Simulation summary

1. CsCl-type TiRu, +1.2% biaxial strain in the (111) plane: MACE-MPA-0 (machine-learned potential) energy relative to the unstrained cell 4.240 meV/atom, mean in-plane stress, positive in tension 3.820 GPa
2. Al2AsSb [R3m], -4.5% uniaxial strain along [0001]: MACE-MPA-0 (machine-learned potential) (remark: without LO-TO splitting) highest zone-center phonon 345 cm⁻¹
3. trigonal Ge2Au2Te5 [P-3m1, #164]: rev-vdW-DF2 (remark: doubtful) density of states within about 0.2 eV of the Fermi level 0.410 states/eV per atom
4. MgCd2HgTe4 [Pm], +1.12% shear strain between [010] and [100]: HSE06@PBE theoretical band gap 1.39 eV
5. orthorhombic Cd3HgS4 [Cmmm, #65]: GGA-PBEsol volume 20.2 Å³ per atom
6. tetragonal barium ferroniobate [P4/mmm, #123], +1.6% biaxial strain in the (001) plane: GGA-PBEsol density of states within about 0.2 eV of the Fermi level 0.270 states/eV per atom, spin polarisation near the Fermi level -38.64 %, largest spin moment on one atom 3.428 μB, energy relative to the unstrained cell 5.857 meV/atom, mean in-plane stress, positive in tension 4.556 GPa
7. PbZnSeTe [R3m]: PET-OMat-S (machine-learned potential) formation energy -0.36 eV per atom
8. monoclinic Al4P3Sb [Cm, #8], +3.6% shear strain between [010] and [001]: WC electron effective mass 0.32 electron masses
9. hafnium(IV) selenide, atomically thin sheet: HSE06 ionization energy 5.88 eV
10. orthorhombic Ni2GeSi [Pmc2_1, #26], +3% uniaxial strain along [001], other dimensions held: MACE-MPA-0 (machine-learned potential) energy relative to the unstrained cell 8.230 meV/atom, uniaxial stress, positive in tension 6.520 GPa
11. α-gallia, -0.8% biaxial strain in the (0001) plane: GFN1-xTB (tight binding) energy relative to the unstrained cell 1.269 meV/atom, mean in-plane stress, positive in tension -2.460 GPa
12. In2SeS, atomically thin sheet: GGA-PBEsol (remark: without LO-TO splitting) highest zone-center phonon 276 cm⁻¹
13. RuFe2Pt [P4/mmm], -0.5% biaxial strain in the (001) plane: GGA-PBEsol density of states within about 0.4 eV of the Fermi level 1.048 states/eV per atom, largest spin moment on one atom 2.464 μB, energy relative to the unstrained cell 0.632 meV/atom, mean in-plane stress, positive in tension -1.206 GPa
14. orthorhombic Ba2SrTi3O9 [Amm2, #38], -1% biaxial strain in the (001) plane: GGA-PBEsol (remark: doubtful) hole mass (harmonic mean over directions) 1.168 m_e
15. tetragonal CdHg3Br8 [P-42m, #111], +2% biaxial strain in the (001) plane: PBE+D3(BJ) lattice constant a 6.030 Å, lattice constant c 11.02 Å, density 5.610 g/cm³, mean distance to the nearest neighbour 2.657 Å, shortest distance from Br to its first shell of neighbours 2.638 Å, longest distance from Br to its first shell of neighbours 2.674 Å
16. orthorhombic SnC2O6 [C222, #21]: HSE06@PBE theoretical band gap 4.27 eV
17. BiNbS2Se2, sheet, +1.5% biaxial strain in its plane: revPBE (remark: doubtful) ionization energy 5.80 eV
18. rhombohedral Al4HfZrC5 [R3m, #160], +0.8% biaxial strain in the (0001) plane: GGA-PBE volume 12.2 Å³ per atom
19. orthorhombic CrGaF5 [Immm, #71], +3% biaxial strain in the (010) plane: SevenNet-0 (machine-learned potential) energy relative to the unstrained cell 17.26 meV/atom, mean in-plane stress, positive in tension 6.439 GPa
20. monoclinic In2Al2PSbAs2 [C2, #5]: GGA-PBE lowest optical phonon at the zone centre (negative if imaginary) 59.70 cm⁻¹
21. L10 NiCu, -0.8% biaxial strain in the (001) plane: PET-OMat-S (machine-learned potential) (remark: without LO-TO splitting) highest zone-center phonon 281 cm⁻¹
22. WPI, atomically thin sheet: GGA-PBEsol density of states within about 0.2 eV of the Fermi level 0.588 states/eV per atom
23. orthorhombic AgCu3Co2Sn2 [Amm2, #38]: MACE-MPA-0 (machine-learned potential) bulk modulus 111 GPa
24. tetragonal NaMn2InTe4 [I-42m, #121]: SevenNet-l3i5+D3(BJ) (machine-learned potential) volume 33.5 Å³ per atom